Simulation summary

| formula | space group | method | average volume per atom [Å^3/atom] |
|---|---|---|---|
| Al6Co5Fe | Cmmm | EAM (force field) | 13 |